First-principles data

formula & space group & method & lowest ω_opt(Γ) (< 0 if imaginary) [cm^-1] \\
\hline
Zr2VGa3 & R-3m & HSE06 & 94.64 \\